Calculated properties

Crystal, Symmetry, Case, Method, Remark, Adsorption energy ΔE_ads of C at the random-phase approximation (RPA) level [eV]
(110) PdTl2 surface, #140, sites: 1, "RPA, on RPBE's structures", relaxed again to a volume 9% larger than its try's, 3.90